BaMn2N2 [I4/mmm] by a learned potential, which relaxed it where DFT didn't → volume, as a learned potential alone relaxes it 13.90 Å³ per atom, formation energy, as a learned potential alone relaxes it -0.423 eV per atom, energy above rivals, as a learned potential alone relaxes it 94 meV per atom
Pd3Pb2Te2 [R-3m] by a learned potential, which relaxed it where DFT didn't → volume, as a learned potential alone relaxes it 22.33 Å³ per atom, formation energy, as a learned potential alone relaxes it -0.380 eV per atom, energy above rivals, as a learned potential alone relaxes it -9 meV per atom
Zr8Fe9Al2 [P-6m2] by the learned potential PET-OMATPES, at its own relaxed structure and not DFT's → volume, as a learned potential alone relaxes it 16.17 Å³ per atom, formation energy, as a learned potential alone relaxes it -0.193 eV per atom, energy above rivals, as a learned potential alone relaxes it 86 meV per atom
Cs3NiO6 [P-1] by a learned potential, which relaxed it where DFT didn't → volume, as a learned potential alone relaxes it 22.43 Å³ per atom, formation energy, as a learned potential alone relaxes it -1.090 eV per atom, energy above rivals, as a learned potential alone relaxes it 28 meV per atom
monoclinic CsSnI3 (cesium tin iodide) [C2/m] by a learned potential, which relaxed it where DFT didn't → volume, as a learned potential alone relaxes it 45.82 Å³ per atom, formation energy, as a learned potential alone relaxes it -1.014 eV per atom, energy above rivals, as a learned potential alone relaxes it 56 meV per atom
RbLiTl3F5 [Imm2] by a learned potential, which relaxed it where DFT didn't → volume, as a learned potential alone relaxes it 19.02 Å³ per atom, formation energy, as a learned potential alone relaxes it -2.154 eV per atom, energy above rivals, as a learned potential alone relaxes it 87 meV per atom
rhombohedral SrFe2O4 [R-3m] by a learned potential, which relaxed it where DFT didn't → volume, as a learned potential alone relaxes it 13.23 Å³ per atom, formation energy, as a learned potential alone relaxes it -2.082 eV per atom, energy above rivals, as a learned potential alone relaxes it 124 meV per atom
LaMgAlSn [P-3m1] by a learned potential, which relaxed it where DFT didn't → volume, as a learned potential alone relaxes it 27.18 Å³ per atom, formation energy, as a learned potential alone relaxes it -0.480 eV per atom, energy above rivals, as a learned potential alone relaxes it 118 meV per atom
Na6Fe4O9 [P1] by a learned potential, which relaxed it where DFT didn't → volume, as a learned potential alone relaxes it 13.23 Å³ per atom, formation energy, as a learned potential alone relaxes it -1.732 eV per atom, energy above rivals, as a learned potential alone relaxes it 63 meV per atom
WAsTe [R-3m] by a learned potential, which relaxed it where DFT didn't → volume, as a learned potential alone relaxes it 21.90 Å³ per atom, formation energy, as a learned potential alone relaxes it -0.067 eV per atom, energy above rivals, as a learned potential alone relaxes it 64 meV per atom
monoclinic KTlHg3Se4 [C2/m] by a learned potential, which relaxed it where DFT didn't → volume, as a learned potential alone relaxes it 28.02 Å³ per atom, formation energy, as a learned potential alone relaxes it -0.492 eV per atom, energy above rivals, as a learned potential alone relaxes it 21 meV per atom
BeCN2 [Cm] by a learned potential, which relaxed it where DFT didn't → volume, as a learned potential alone relaxes it 11.04 Å³ per atom, formation energy, as a learned potential alone relaxes it -0.417 eV per atom, energy above rivals, as a learned potential alone relaxes it 126 meV per atom
hexagonal Sc3Ru2Be4 [P-62m] by the learned potential PET-MAD, at its own relaxed structure and not DFT's → volume, as a learned potential alone relaxes it 14.09 Å³ per atom, formation energy, as a learned potential alone relaxes it -0.238 eV per atom, energy above rivals, as a learned potential alone relaxes it 194 meV per atom
triclinic MnAuF6 [P-1] by a learned potential, which relaxed it where DFT didn't → volume, as a learned potential alone relaxes it 13.31 Å³ per atom, formation energy, as a learned potential alone relaxes it -1.813 eV per atom, energy above rivals, as a learned potential alone relaxes it 21 meV per atom
monoclinic CdVAsO6 [Cm] by a learned potential, which relaxed it where DFT didn't → volume, as a learned potential alone relaxes it 13.04 Å³ per atom
monoclinic Y9Pt4Ge [C2/m] by a learned potential, which relaxed it where DFT didn't → volume, as a learned potential alone relaxes it 24.84 Å³ per atom, formation energy, as a learned potential alone relaxes it -0.871 eV per atom, energy above rivals, as a learned potential alone relaxes it 93 meV per atom
tetragonal KMgFe4As4 [P4/mmm] by a learned potential, which relaxed it where DFT didn't → volume, as a learned potential alone relaxes it 17.42 Å³ per atom, formation energy, as a learned potential alone relaxes it -0.240 eV per atom, energy above rivals, as a learned potential alone relaxes it 135 meV per atom
orthorhombic Ba2AlSb2 [Ibam] by the learned potential PET-MAD, at its own relaxed structure and not DFT's → volume, as a learned potential alone relaxes it 36.47 Å³ per atom, formation energy, as a learned potential alone relaxes it -0.978 eV per atom, energy above rivals, as a learned potential alone relaxes it 107 meV per atom
LiSc2SbO6 [P21] by a learned potential, which relaxed it where DFT didn't → volume, as a learned potential alone relaxes it 11.18 Å³ per atom, formation energy, as a learned potential alone relaxes it -2.938 eV per atom, energy above rivals, as a learned potential alone relaxes it 29 meV per atom
rhombohedral LiCaAlO6H6 [R3] by a learned potential, which relaxed it where DFT didn't → volume, as a learned potential alone relaxes it 7.99 Å³ per atom, formation energy, as a learned potential alone relaxes it -1.958 eV per atom, energy above rivals, as a learned potential alone relaxes it 25 meV per atom
SBr2 [P-4] by a learned potential, which relaxed it where DFT didn't → volume, as a learned potential alone relaxes it 35.24 Å³ per atom, formation energy, as a learned potential alone relaxes it 0.066 eV per atom, energy above rivals, as a learned potential alone relaxes it 89 meV per atom
RbCd4Tl [Cmcm] by the learned potential PET-MAD, at its own relaxed structure and not DFT's → volume, as a learned potential alone relaxes it 29.28 Å³ per atom, formation energy, as a learned potential alone relaxes it -0.090 eV per atom, energy above rivals, as a learned potential alone relaxes it 30 meV per atom
monoclinic YAuTe2 [P2_1/c] by a learned potential, which relaxed it where DFT didn't → volume, as a learned potential alone relaxes it 28.84 Å³ per atom, formation energy, as a learned potential alone relaxes it -0.956 eV per atom, energy above rivals, as a learned potential alone relaxes it 104 meV per atom
trigonal Ba2Au [P-3m1] by the learned potential PET-MAD, at its own relaxed structure and not DFT's → volume, as a learned potential alone relaxes it 50.38 Å³ per atom, formation energy, as a learned potential alone relaxes it -0.532 eV per atom, energy above rivals, as a learned potential alone relaxes it 68 meV per atom